DFT results

Formula, Symmetry, Functional, D(EF) [per eV per atom]
MnNi9In2, P4/mmm, r2SCAN, 0.64
ScNiRuZn, F-43m, r2SCAN, 0.64
distrontium rhodate (Sr2RhO4), I4_1/acd, r2SCAN, 0.37
MnCo3, P-6m2, r2SCAN, 0.82
Y4Bi2AsTe, P2/m, r²SCAN+rVV10, 0.26
Sr5Mg4Al, P4/mmm, r2SCAN, 0.81
LiYCuIn, F-43m, r2SCAN, 0.16
Ca2Ru5Ga9, I4/mmm, r2SCAN, 0.25